[r²SCAN+rVV10] Cl6KPb2 in P4_2/mnm, no. 136: average Bader charge of K = 0.86 e, average Bader charge of Pb = 1.43 e, average Bader charge of Cl = -0.62 e
[r²SCAN+rVV10] RbS6Sb in P2_1/c, no. 14: average Bader charge of Rb = 0.86 e, average Bader charge of Sb = 1.23 e, average Bader charge of S = -0.35 e
[r2SCAN] Ga2Ni8P in Immm, no. 71: average Bader charge of Ni = -0.06 e, average Bader charge of Ga = 0.38 e, average Bader charge of P = -0.27 e
[r2SCAN] Ni6Pt2Sb in P-1, no. 2: average Bader charge of Ni = 0.14 e, average Bader charge of Pt = -0.64 e, average Bader charge of Sb = 0.47 e
[r2SCAN] Pd2Pt3W in P2/m, no. 10: average Bader charge of W = 1.17 e, average Bader charge of Pd = 0.02 e, average Bader charge of Pt = -0.40 e
[r²SCAN+rVV10] SrIn2As2 in P2/m: average Bader charge of Sr = 1.45 e, average Bader charge of In = 0.55 e, average Bader charge of As = -1.27 e
[r2SCAN] Nb4S8Ta in P6_3/mmc, no. 194: average Bader charge of Ta = 1.89 e, average Bader charge of Nb = 1.51 e, average Bader charge of S = -0.99 e
[r2SCAN] CoRhZr2 in P2_1/m, no. 11: average Bader charge of Zr = 1.46 e, average Bader charge of Co = -1.35 e, average Bader charge of Rh = -1.58 e
[r²SCAN+rVV10] AgI4NaSr in Imma, no. 74: average Bader charge of Na = 0.86 e, average Bader charge of Ag = 0.38 e, average Bader charge of Sr = 1.54 e, average Bader charge of I = -0.70 e
[r2SCAN] Ag3Au4Mn in I4/mmm, no. 139: average Bader charge of Mn = 1.04 e, average Bader charge of Ag = 0.15 e, average Bader charge of Au = -0.37 e
[r2SCAN] Al2GaTa in I4/mmm, no. 139: average Bader charge of Ta = -0.39 e, average Bader charge of Ga = -0.65 e, average Bader charge of Al = 0.52 e
[r2SCAN] PdZn3Zr3 in Imm2, no. 44: average Bader charge of Zr = 1.19 e, average Bader charge of Pd = -1.26 e, average Bader charge of Zn = -0.77 e
[r2SCAN] Au2LaSi4Y2Zn2 in Immm, no. 71: average Bader charge of La = 1.44 e, average Bader charge of Y = 1.72 e, average Bader charge of Au = -0.94 e, average Bader charge of Zn = -0.56 e, average Bader charge of Si = -0.47 e
[r²SCAN+rVV10] Au4Br3Cs8H in R-3m, no. 166: average Bader charge of Cs = 0.80 e, average Bader charge of Au = -0.78 e, average Bader charge of H = -0.77 e, average Bader charge of Br = -0.83 e
[r2SCAN] FO4OsRb in C2/m, no. 12: average Bader charge of Rb = 0.93 e, average Bader charge of Os = 2.91 e, average Bader charge of O = -0.77 e, average Bader charge of F = -0.77 e
[r²SCAN+U] NaV3F10 in C2/c: average Bader charge of Na = 0.92 e, average Bader charge of V = 2.15 e, average Bader charge of F = -0.74 e